Computed values

Task: estimate the DFT-LDA result for the Cu2CeSi2 (100) surface (#139) (6.0 Å film).
Answer: DOS within ~0.2 eV of E_F 2.766 states/eV per atom

Task: estimate the hybrid DFT (HSE06) result for Ag3AuMg (#15).
Answer: DOS within ~0.4 eV of E_F 0.235 states/eV per atom

Q: What does rMS-RPBEl give for Li incorporated on the Mg sublattice (Li_Mg) in Al3Pt4MgCa2 (#115) (1 in 4) (remark: doubtful: it includes the strain energy of another functional's geometry)?
A: The substitutional energy is 0.29 eV.

Task: estimate the DFT (r2SCAN) result for a neutral Sc vacancy (14-fold site) in Sc4O (Pm-3m) (35-atom cell).
Answer: average outward displacement of the defect's nearest neighbors 0.343 Å and largest displacement magnitude among host-lattice atoms 0.423 Å

Q: What does DFT (r2SCAN) give for the (110) surface of MgRh3In2 (P4/mmm) (4.5 Å film)?
A: The work function is 4.37 eV.

Q: What does optB88-vdW give for the (100) surface of In6GaSn2 (C2/m) (6.2 Å film)?
A: The work function is 4.30 eV.

Q: What does r2SCAN+D3(BJ)-ATM give for the LaO (110) surface (#217) (10.5 Å film)?
A: The surface energy is 0.83 J/m2.

Q: What does DFT (r2SCAN) give for the Mo2Ta5 (001) surface (#12) (21.5 Å film)?
A: The surface energy is 3.12 J/m2.

Q: What does hybrid DFT (HSE06) give for the CdLiCsO2 (010) surface (#2) (16.9 Å film)?
A: The electron affinity (EA) is 1.70 eV.

Task: estimate the hybrid DFT (HSE06) result for NaFr2AsBr6 (#225).
Answer: theoretical minimum direct band gap 3.425 eV and hole effective mass m_h* harmonically averaged over directions 1.818 m0

Task: estimate the optPBE-vdW result for a (11-20) film of MgSc2Au4In (about 12 Å thick ({110} on the underlying cubic axes), with Sn for the outermost In).
Answer: work function 4.16 eV

Q: What does DFT-LDA give for a neutral N interstitial in Sc6Ga2O (Fm-3m) (36-atom cell)?
A: The DOS within ~0.4 eV of E_F is 0.873 states/eV per atom.

Task: estimate the r2SCAN+rVV10 result for neutral antisite Te on the Se sublattice (Te_Se) (site 4 of 8) in a sheet of Mo5Se8Te2 (30-atom cell) (remark: doubtful).
Answer: VBM depth below vacuum 5.34 eV

Task: estimate the rev-vdW-DF2 result for Pb incorporated on the Si sublattice (Pb_Si) (4-fold site) in Rh4TiLa2Si3 (#21) (1 in 9) (remark: doubtful: it includes the strain energy of another functional's geometry).
Answer: substitutional energy 1.83 eV

Q: What does DFT (r2SCAN) give for Sr substituting for La (6-fold site) in La3NbO7 (Pnma) (1 in 12)?
A: The largest atomic spin magnetic moment is 0.081 μB.

Task: estimate the r2SCAN+D3(BJ)-ATM result for a neutral missing O atom (v_O) in NaRb5O2Te (#123) (36-atom cell, from the pure elements).
Answer: formation energy 3.09 eV

Task: estimate the HSEsol result for the BeP2 (001) surface (#92) (4.2 Å film).
Answer: theoretical energy gap 2.07 eV

Q: What does TM give for F substituting for O (site 1 of 7) in Al2Ti2GeO9 (C2/m) (1 in 18) (remark: doubtful: it includes the strain energy of another functional's geometry)?
A: The substitutional energy is 0.56 eV.

Task: estimate the DFT (PBEsol) result for Zn2Hg3CdS6 (#156).
Answer: elastic stiffness c13 47.76 GPa, elastic stiffness c33 114.9 GPa, elastic stiffness c44 17.71 GPa and ν_VRH 0.360

Q: What does DFT (r2SCAN) give for Re incorporated on the Mg sublattice (Re_Mg) in MgO2 (#205) (1 in 8)?
A: The total magnetization of the cell is 3 μB and the largest atomic spin magnetic moment is 0.665 μB.

Q: What does r2SCAN+SOC give for the Al8RhIr2 (001) surface (#71) (11.4 Å film)?
A: The DOS within ~0.2 eV of E_F is 0.303 states/eV per atom.

Measurements on V2O5 (Pmmn) find a formation enthalpy of -1559 kJ/mol (298 K).
Q: What does LAK give for high-pressure δ-V2O5 (remark: doubtful: it includes the strain energy of another functional's geometry)?
A: The formation energy per atom is -2.49 eV/atom.

Task: estimate the DFT (PBEsol) result for Mo incorporated on the W sublattice (Mo_W) in WV3 (#123) (1 in 8).
Answer: substitutional energy -0.10 eV

Q: What does DFT (PBEsol) give for Gd2Si2O7 (#12)?
A: The a is 6.947 Å, the lattice parameter b is 9.084 Å and the lattice parameter c is 4.750 Å.